## [SrCl(OH)(H2O)5] in water, distorted pentagonal bipyramidal, singlet
ωB97M-V/SMD//B3LYP-D4 with no outer waters results
Sr partial atomic charge (IAO): 1.78 e
net charge on the Cl ligand from IAO population analysis: -0.93 e
average H2O ligand charge (IAO): -0.03 e
OH ligand charge (IAO): -0.72 e
highest IAO charge on any H atom: 0.427 e

## non-crystalline In–Ga–Zn oxide with [In]:[Ga]:[Zn] = 4:1:1, O atom (neighbours In at 2.06 Å (which has 5 O), In at 2.10 Å (5 O), In at 2.13 Å (5 O); 2.61 Å from the defect) at an O vacancy (charge 0; the missing O was bonded to 2 In and 2 Ga; nearest metals Ga at 1.5 Å, Ga at 1.7 Å, In at 2.3 Å, In at 2.4 Å and Ga at 3.4 Å), 1 eV broadening, energy scale calibrated to ZnO's measured peak
LAK with a full core hole on r2SCAN geometries results
remark: such values missed their lab check; a learned potential made the glass; the structure isn't a minimum in HSE06
oxygen K-edge XAS onset (0.25 Mb cross-section threshold): 531.09 eV
intensity-weighted mean energy of the O K-edge absorption (528–548 eV): 538.17 eV
O K-edge XANES peak energy (peak 1 of 3): 533.3 eV
O K-edge absorption peak energy (2nd of 3 peaks): 538.2 eV
hν at O K-edge XAS peak 3 of 3: 541.0 eV

## HF-adsorbed fluorinated β-Ga2O3(010) (1.5 HF nm⁻², rearranged termination with terminal and bridging F), 1.37 nm² cell
r2SCAN+rVV10 results
remark: a rebuilt layer, which a real surface needn't reach; from a provisional projection
pre-modification mean ICOHP of the back bonds to Ga that survive, at surface O that becomes bonded to 1 added H: -5.72 eV
final-state average ICOHP of the unbroken back bonds to Ga of surface O atoms having 1 added H neighbors: -5.53 eV

## bare Pt(111) slab, one impact of a neutral 4 eV Xe atom, incident at 45° from the normal, on a line that passes 1.61 Å from Pt at the top and 1.20 Å from Pt at the top, slab at 0 K, depths below the host's highest atom, negative above it
r2SCAN molecular dynamics results
remark: one trajectory, not a mean
potential energy gained by the system at time 502.8 fs: 0.55 eV

## O-deficient, Cd-doped monoclinic ZrO2 (P21/c), 3.12% of cation sites holding Cd and 1.56% of O sites empty for charge neutrality, stress-free, one quasi-random Zr31CdO63 cell
r2SCAN+rVV10 results
remark: not checked against measurements
bulk modulus K (VRH): 173 GPa
G_VRH: 88 GPa

## beta-Si3N4 (space group P63/m), C on Si's site next to C on Si's site, charge -2, atom: C with 3 N at 1.45 to 1.50 Å and 1 C at 1.54 Å, part of the defect
HSE06 ΔSCF on r2SCAN geometries results
remark: such values missed their lab check
C 1s core-level binding energy shift relative to substitutional C on the Si site in charge state 0: -2.78 eV

## BH2 adsorbed on Mo(110)
rev-vdW-DF2 results
shortest B–Mo bond length between adsorbate and surface: 2.15 Å
shortest H–Mo bond length between adsorbate and surface: 2.09 Å
internal B-H bond length of the adsorbate: 1.25 Å

## an isolated pair of neutral Nb and Hf atoms, lowest electronic state found, relative to the separate atoms
scalar-relativistic MP2 results
remark: not checked against measurements; lacks spin-orbit coupling, which matters here; far from CCSD(T), as second order isn't enough
interaction energy at a separation of 1.4 Å: 25.55 eV
interaction energy at a separation of 1.5 Å: 12.99 eV
interaction energy at a separation of 1.6 Å: 5.241 eV

## TiCl4 adsorbed on bare IrO2(110), coverage 0.83 per nm², intact
r2SCAN+rVV10 results
remark: partly dissociated, with a bond stretched by over 18%; the thin slab distorts; at best metastable, as a reacted form is lower in r2SCAN+rVV10
distortion energy of the surface on adsorption: 1.22 eV
adsorbate preparation energy: 2.68 eV
interaction energy of adsorbate and substrate frozen in their adsorbed geometries: -6.09 eV
nonlocal dispersion component of E_ads: -0.64 eV
ΔZPE of adsorption: 0.02 eV
ω_max of the adsorbate (harmonic): 500 cm^-1

## amorphous InGaZnO4 of low density (4.75 g/cm³), O atom (bonded to 1 In, 1 Ga and 2 Zn at 1.85 to 2.20 Å), defect-free, quenched sample 5
r2SCAN with semicore states results
remark: such values missed their lab check; a learned potential made the glass
¹⁷O C_Q: -2.80 MHz

## bare cobalt(0001), reaction Ru(EtCp)2 → Ru(EtCp)* + EtCp* (Ru(EtCp)2 = bis(ethylcyclopentadienyl)ruthenium) at a full inhibitor layer of 3-hexyne (bound by hexyne → C6H9* + ½ H2; 3.4 per nm²), 1.47 nm² cell, gas at 10 Pa
transition-state theory on rev-vdW-DF2//r2SCAN+rVV10 results
remark: not checked against measurements; a surface atom is drawn up, over an unknown barrier; from a constrained structure, not a true saddle; with estimated vibrations
log10 of the rate constant from the adsorbed state in s⁻¹ at 250 °C: -44.0

## dissociative electron capture by gaseous MnBr(CO)4 to give Mn(CO)4⁻ and atomic bromine
PBE0-D3(BJ)//ωB97X-D3(BJ) results
remark: not checked against measurements; the double hybrid and the other functionals disagree
thermochemical threshold Eth(0 K): 1.07 eV

## BaAg2Ge2 (space group I4/mmm), r2SCAN structure
HSE06 + Boltzmann transport with a constant mean free path results
remark: the same calculation in r2SCAN missed its lab check
single-band carrier concentration at 295 K from the absolute value of the mean RH: 19.3 ×10²² cm⁻³
Hall-effect mobility at 295 K per nm of carrier mean free path: 0.210 cm²/Vs

## HfZrO4 (space group Pc), H interstitial adjacent to a F atom occupying an O lattice site, polar orthorhombic phase, Hf and Zr in alternate (001) planes, charge +1, spin 1/2, on the O site with 1 Hf and 2 Zr at a mean 2.11 Å, about C1 symmetry, nucleus: H with 1 O at 0.97 Å, 1 Zr at 2.44 Å and 1 Hf at 2.47 Å, part of the defect, 4.82 Å from the atom with the most spin
PBEsol on HSE06 geometries results
remark: this charge is never the stable one
isotropic component of the ¹H hyperfine tensor: 0.15 MHz
T(¹H) (A∥ = A_iso + 2T): 0.46 MHz
spin-up minus spin-down electron count in the atom's Voronoi cell: 0.001 electrons

## non-crystalline In–Ga–Zn oxide with [In]:[Ga]:[Zn] = 5:1:6, O atom (neighbours Zn at 1.88 Å (which has 4 O), In at 2.02 Å (5 O), In at 2.12 Å (6 O); 3.77 Å from the defect) at an O vacancy holding one H (charge +1; as H on metal; the missing O was bonded to 1 In, 1 Ga and 2 Zn; nearest metals Zn at 1.9 Å, In at 2.0 Å, Ga at 2.9 Å, Zn at 3.5 Å and Zn at 3.6 Å)
HSE06 on r2SCAN geometries results
remark: such values missed their lab check; a learned potential made the glass; includes a lasting rearrangement of the glass; the sign means little, as η is near 1
¹⁷O C_Q: 4.51 MHz
quadrupole asymmetry parameter η: 0.89

## a-SiC:H (42 at.% H, Si40C44H60), reaction Si-CH3 + H2O → Si-OH + CH4 of one molecule with one Si-CH3 bond, at one 1.88 Å bond picked for a low transition state, with the attacked Si bonded to 2 C and 2 Si, and the leaving C to 3 H and 1 Si at angles of 108°, 109° and 114° to the bond
r2SCAN on r2SCAN+rVV10 geometries results
remark: barely checked against measurements; the glass is a bond-switching model; probably about 0.2 eV too low, to judge by coupled cluster on molecules
TS energy (relative to the isolated molecule and bare glass): 1.77 eV
reaction barrier measured from the molecule's most stable state beside the bond: 1.77 eV